{"formula": "Al3In4NP6", "sg": "#160", "xc": "r²SCAN", "lowest optical phonon at the zone centre (negative if imaginary) [cm⁻¹]": -95.28}
{"formula": "lithium metatantalate", "sg": "#12", "xc": "r²SCAN", "lowest optical phonon at the zone centre (negative if imaginary) [cm⁻¹]": -33.39, "mean electronic relative permittivity": 3.840, "long-wavelength refractive index (mean over directions)": 1.960, "expt.": "LiTaO3 (R3c): electronic permittivity = 4.53 (single crystal, along c, 300 K, infrared reflectivity fit), refractive index = 2.176 (single crystal, n0)"}
{"formula": "YSeI", "sg": "Pmmn", "case": "on the lattice of YSI", "xc": "HSE06+D3", "lowest optical phonon at the zone centre (negative if imaginary) [cm⁻¹]": 37.17}
{"formula": "CuTi3", "sg": "#223", "case": "lattice parameters set to Ti3Au values", "xc": "HISS+SOC", "lowest optical phonon at the zone centre (negative if imaginary) [cm⁻¹]": 123.5}
{"formula": "Ag2KSbSe4", "sg": "#121", "case": "biaxial ε_∥ = -0.5%, (100) plane", "xc": "GGA-PBEsol", "lowest optical phonon at the zone centre (negative if imaginary) [cm⁻¹]": -25.44}
{"formula": "In2AsN", "sg": "P4/mmm", "xc": "AM05", "lowest optical phonon at the zone centre (negative if imaginary) [cm⁻¹]": -160.3}
{"formula": "InGaScP3", "sg": "P63mc", "xc": "r²SCAN", "lowest optical phonon at the zone centre (negative if imaginary) [cm⁻¹]": 23.23}
{"formula": "Mo2Ti3", "sg": "#166", "case": "biaxial ε_∥ = +2%, (0001) plane", "xc": "HISS", "lowest optical phonon at the zone centre (negative if imaginary) [cm⁻¹]": 108.8}